Compound; Symmetry; Theory; net spin moment [μB per atom]
GeTe3O8; Ia-3; r²SCAN; 0.00
ScInTeSe; R3m; r²SCAN; 0.00